First-principles data

With DFT-PBE, we obtain for a (001) slab of Ba$_2$MnO$_3$ in C2/c, #15 (6.3 Å film) (remark: not the ground state) a surface energy γ of 0.61 J/m2.
With AM05, we obtain for a (0001) slab of hexagonal CrSi$_2$ (8.4 Å film) (remark: doubtful: it includes the strain energy of another functional's geometry) a surface energy γ of 2.34 J/m2.
Calculations on a (110) slab of rock-salt BaO (11.9 Å film) with WC (remark: doubtful: it includes the strain energy of another functional's geometry) yield a surface energy γ of 0.70 J/m2.
With PET-OMat-S (machine-learned potential), we obtain for a (10$\bar{1}$0) slab of PtTe$_2$ in P$\bar{3}$m1, #164 (10.5 Å film) a surface energy γ of 0.51 J/m2.
Calculations on a (001) slab of β-SbO$_2$ in C2/c, #15 (3.9 Å film) with SevenNet-l3i5 (machine-learned potential) yield a surface energy γ of 0.67 J/m2.
Experiment gives TiO2 (rutile, P42/mnm) a mean surface energy of 2.2 J/m² (anhydrous surface). Calculations on the (010) surface of TiO2 in Pnma (9.2 Å film) with RPBE+U (remark: doubtful: it includes the strain energy of another functional's geometry) yield a surface energy γ of 0.33 J/m2.
With DFT-r2SCAN, we obtain for a (11$\bar{2}$0) slab of GaAlPSb in P3m1, #156 (6.1 Å film) (remark: doubtful: it includes the strain energy of another functional's geometry) a surface energy γ of 0.57 J/m2.
Calculations on a (010) slab of GaAlAs$_2$ in Cm, #8 (6.0 Å film) with PET-MAD-S 1.6+D3(BJ) (machine-learned potential) yield a surface energy γ of 0.87 J/m2.
With DFT-PBE, we obtain for the (11-20) surface of Li5Al4 in P-3m1 (4.5 Å film) a surface energy γ of 0.71 J/m2.
With SevenNet-l3i5 (machine-learned potential), we obtain for a (11$\bar{2}$0) slab of FePtNi$_2$ in P$\bar{6}$m2, #187 (7.9 Å film) a surface energy γ of 1.96 J/m2.
With DFT (LDA), we obtain for a (010) slab of SnSiO$_4$ in Cmmm, #65 (12.9 Å film) a surface energy γ of 1.49 J/m2.
Calculations on a (001) slab of WPdSi in Pnma, #62 (3.7 Å film) with DFT-PBE yield a surface energy γ of 1.69 J/m2.
Calculations on a (100) slab of Pt$_3$Ge$_2$ in Cmcm, #63 (3.5 Å film) with DFT-PBE yield a surface energy γ of 0.74 J/m2.
With PET-MAD-S 1.6 (machine-learned potential), we obtain for a (001) slab of PdNiGe in P4/nmm, #129 (12.4 Å film) a surface energy γ of 1.17 J/m2.
Experimentally, K (bcc, Im-3m) has a mean surface energy of 0.149 J/m². With DFT-r2SCAN, we obtain for a (001) slab of K in Im$\bar{3}$m, #229 (13.0 Å film) a surface energy γ of 0.12 J/m2.
Calculations on a (010) slab of GaAlSb$_2$ in Cm, #8 (11.0 Å film) with WC (remark: doubtful: it includes the strain energy of another functional's geometry) yield a surface energy γ of 0.48 J/m2.
With MACE-MPA-0 (machine-learned potential), we obtain for the (110) surface of MnPtAs in F-43m (6.3 Å film) a surface energy γ of 1.00 J/m2.
With r²SCAN+D3(BJ)-ATM, we obtain for a (110) slab of BSbO$_4$ in I4$_1$/amd, #141 (4.4 Å film) a surface energy γ of 1.49 J/m2.
Calculations on a (100) slab of W$_5$Mo$_2$ in Fmmm, #69 (6.3 Å film) with DFT-PBEsol (remark: doubtful: the cells may differ in a second way, such as a distortion that only some of them made, so their differences needn't come from the stated change) yield a surface energy γ of 4.02 J/m2.
With DFT-PBE, we obtain for the (110) surface of YScInN3 in I4mm (9.5 Å film) a surface energy γ of 0.82 J/m2.
With PET-OMAD-S (machine-learned potential), we obtain for a (10$\bar{1}$0) slab of YF$_3$ in P$\bar{3}$m1, #164 (10.2 Å film) a surface energy γ of 0.41 J/m2.
Calculations on a (010) slab of Nb$_2$CN in Pmmn, #59 (6.6 Å film) with r²SCAN+rVV10 (remark: doubtful: it includes the strain energy of another functional's geometry) yield a surface energy γ of 1.78 J/m2.
Calculations on a (100) slab of PdAu$_3$ in C2/m, #12 (4.7 Å film) with DFT-PBE yield a surface energy γ of 0.92 J/m2.
With PET-OMat-S (machine-learned potential), we obtain for a (110) slab of chalcopyrite NaPN$_2$ in I$\bar{4}$2d, #122 (7.0 Å film) a surface energy γ of 1.36 J/m2.
Calculations on a (110) slab of B2 TaMo (13.6 Å film) with PET-OMAD-S (machine-learned potential) yield a surface energy γ of 2.89 J/m2.
Calculations on a (010) slab of ZrTiO$_4$ in Pc, #7 (14.8 Å film) with SevenNet-0 (machine-learned potential) yield a surface energy γ of 0.98 J/m2.
Calculations on a (010) slab of Ga$_5$P$_4$As in Cm, #8 (7.8 Å film) with SevenNet-l3i5 (machine-learned potential) yield a surface energy γ of 0.67 J/m2.
With PET-OMat-S (machine-learned potential), we obtain for a (010) slab of W$_4$Ag in Fmmm, #69 (6.7 Å film) a surface energy γ of 2.48 J/m2.
With DFT-PBE, we obtain for a (11$\bar{2}$0) slab of 1H-CaAlSi (8.4 Å film) a surface energy γ of 0.99 J/m2.
Calculations on a (11$\bar{2}$0) slab of wurtzite AlAs in P6$_3$mc, #186 (8.1 Å film) with RPBE (remark: doubtful: it includes the strain energy of another functional's geometry) yield a surface energy γ of 0.57 J/m2.
With DFT-PBE, we obtain for a (110) slab of IrO$_2$ in P4$_2$/mnm, #136 (16.0 Å film) a surface energy γ of 1.46 J/m2.
Calculations on a (010) slab of Ta$_3$CN$_2$ in Amm2, #38 (18.3 Å film) with SevenNet-l3i5 (machine-learned potential) yield a surface energy γ of 2.47 J/m2.